We ran r²SCAN+rVV10 on CuBaSb in No. 187 and found that its DOS(E$_F$) is 0.072 per eV per atom. We ran r²SCAN on Pt$_2$IrFe$_2$ in No. 71 and found that its DOS(E$_F$) is 0.59 per eV per atom. We ran r²SCAN on GaPtNb$_6$ in No. 139 and found that its DOS(E$_F$) is 0.85 per eV per atom. We ran r²SCAN on CoPtZnGa in F-43m and found that its DOS(E$_F$) is 0.21 per eV per atom. When Ni$_4$La$_2$Ge$_3$P in No. 115 is calculated with r²SCAN, the DOS(E$_F$) is 0.60 per eV per atom. We ran r²SCAN on NbRuGe in Ima2 and found that its DOS(E$_F$) is 0.60 per eV per atom. We ran r²SCAN on Ga$_5$Pt$_2$Sr$_5$ in No. 12 and found that its DOS(E$_F$) is 0.88 per eV per atom. We ran r²SCAN on Ga$_2$AgRh$_4$Cr in No. 123 and found that its DOS(E$_F$) is 0.33 per eV per atom. When Ta3B2 in P4/mbm is calculated with r²SCAN, the DOS(E$_F$) is 0.24 per eV per atom. When Zn$_3$Rh$_5$ in No. 65 is calculated with r²SCAN, the DOS(E$_F$) is 0.87 per eV per atom. We ran r²SCAN on CoY$_2$Ge$_4$ in No. 38 and found that its DOS(E$_F$) is 0.44 per eV per atom. When Ga$_4$PdNi$_3$La$_2$ in No. 115 is calculated with r²SCAN, the DOS(E$_F$) is 0.75 per eV per atom. We ran r²SCAN on Ca2NiCuN in P4/mmm and found that its DOS(E$_F$) is 0.38 per eV per atom. When Ga$_2$RhHf$_6$ in No. 189 is calculated with r²SCAN, the DOS(E$_F$) is 0.97 per eV per atom. When Ni$_6$Ge$_5$ in No. 12 is calculated with r²SCAN, the DOS(E$_F$) is 0.29 per eV per atom. When AlIr$_5$Sc$_2$B$_2$ in No. 127 is calculated with r²SCAN, the DOS(E$_F$) is 0.090 per eV per atom. When YbLi$_3$Sb$_2$ in No. 164 is calculated with r²SCAN, the DOS(E$_F$) is 0.73 per eV per atom. When Ga$_4$InIrLa in No. 123 is calculated with r²SCAN, the DOS(E$_F$) is 0.30 per eV per atom. We ran r²SCAN on Pd$_6$Mg$_5$P in No. 65 and found that its DOS(E$_F$) is 0.37 per eV per atom. We ran r²SCAN on Ir$_3$La$_6$As in No. 11 and found that its DOS(E$_F$) is 0.56 per eV per atom. We ran r²SCAN+rVV10 on AuTe₂I in Pmma and found that its DOS(E$_F$) is 0.082 per eV per atom. When PtNi$_6$Sb in No. 187 is calculated with r²SCAN, the DOS(E$_F$) is 1.36 per eV per atom. When wurtzite HgSe in No. 186 is calculated with r²SCAN+rVV10, the DOS(E$_F$) is 0.007 per eV per atom. When rock salt SnP in No. 225 is calculated with r²SCAN, the DOS(E$_F$) is 0.30 per eV per atom. When Ga$_4$InAg$_3$La$_2$ in No. 115 is calculated with r²SCAN, the DOS(E$_F$) is 0.38 per eV per atom. We ran r²SCAN on RhWNb$_6$ in No. 139 and found that its DOS(E$_F$) is 0.65 per eV per atom. We ran r²SCAN on Sn$_3$Cu$_2$Ca$_2$ in No. 63 and found that its DOS(E$_F$) is 0.35 per eV per atom. We ran r²SCAN on CuPd$_2$Ca$_2$ in No. 71 and found that its DOS(E$_F$) is 0.31 per eV per atom. When YPd2Ag3 in P6/mmm is calculated with r²SCAN, the DOS(E$_F$) is 0.36 per eV per atom. We ran r²SCAN on Ce$_5$Cm$_3$N$_8$ in No. 166 and found that its DOS(E$_F$) is 0.74 per eV per atom. When Pr$_6$Cs$_4$C$_2$I$_{13}$ in No. 141 is calculated with r²SCAN+rVV10, the DOS(E$_F$) is 0.090 per eV per atom. When Bi$_2$Ga$_2$Au$_3$ in No. 12 is calculated with r²SCAN, the DOS(E$_F$) is 0.25 per eV per atom.